At the ωB97M(2)//PBE0-D3(BJ) level, the gas-phase reaction BMe3(CO) → BMe3 + CO (remark: this method missed its lab check) shows a DH_298 (bond dissociation enthalpy) of 6.7 kJ/mol.

According to CCSD(T)//PBE0-D3(BJ), the gas-phase reaction Pb(OEt)2 → Pb(OEt) + OEt (remark: not checked against measurements) has a DH_298 (bond dissociation enthalpy) of 280.4 kJ/mol.

At the PBE0-D3(BJ) level, the gas-phase reaction PH2(OiPr) → PH2 + OiPr (remark: not checked against measurements) shows a DH_298 (bond dissociation enthalpy) of 318.0 kJ/mol and a ΔS of reaction at T = 298 K and p = 1 bar of 167 J/(mol K).

At the CCSD(T)//PBE0-D3(BJ) level, the gas-phase reaction ZnCpCl → ZnCl + Cp (remark: not checked against measurements) shows a DH_298 (bond dissociation enthalpy) of 320.2 kJ/mol.